Simulation summary

Crystal, Symmetry, Functional, Computed widest DOS gap near the Fermi level EF [eV], Computed HOMO-LUMO gap [eV]
monoclinic Nb2 O8 Sc1 Y1, C2, DD-r²SCANH, 5.523, 5.523